Calculated properties

Within rev-vdW-DF2, the reaction CCN* → CN* + C* on Ru(0001) is found to have a C···C distance in the TS, breaking bond of 1.79 Å, a TS imaginary mode frequency with a frozen slab (absolute value) of 468 cm^-1, a q_ads(TS), net Bader charge of -1.04 e and a zero-point energy correction to the forward activation energy of -0.08 eV.
Within rev-vdW-DF2, the formation of C* and CCCCC* from open-chain C6* on the Si-terminated CoSi2(111) slab (chain-C6: a chain of bare carbon atoms) (remark: the surface itself rearranges) is found to have a C···C distance in the TS, breaking bond of 2.06 Å, a TS imaginary mode frequency with a frozen slab (absolute value) of 254 cm^-1, a q_ads(TS), net Bader charge of -5.81 e and a zero-point energy correction to the forward activation energy of -0.06 eV.
Within rev-vdW-DF2, CH3C(CH2)(CH3)N(a) → CH3C(CH3)N(a) + CH2(a) on the molybdenum (111) surface is found to have a C···C distance in the TS, breaking bond of 1.99 Å, a TS imaginary mode frequency with a frozen slab (absolute value) of 373 cm^-1, a q_ads(TS), net Bader charge of -1.44 e and a zero-point energy correction to the forward activation energy of -0.05 eV.
Within rev-vdW-DF2, CH3CH(a) → CH3(a) + CH(a) on the iridium (111) surface is found to have a C···C distance in the TS, breaking bond of 1.85 Å, a TS imaginary mode frequency with a frozen slab (absolute value) of 480 cm^-1, a q_ads(TS), net Bader charge of -0.22 e and a zero-point energy correction to the forward activation energy of -0.06 eV.
Within rev-vdW-DF2, cyclo[C(CHC)CHCHCHCH](ads) → CHCHCHCHCCHC(ads) on Rh(111) is found to have a C···C distance in the TS, breaking bond of 1.96 Å, a TS imaginary mode frequency with a frozen slab (absolute value) of 562 cm^-1, a q_ads(TS), net Bader charge of -0.59 e and a zero-point energy correction to the forward activation energy of -0.08 eV.